* ScCoO₃ perovskite, at 3 GPa: PW91 (remark: doubtful: it includes the strain energy of another functional's geometry) enthalpy difference with respect to the P4mm structure -417.6 meV per atom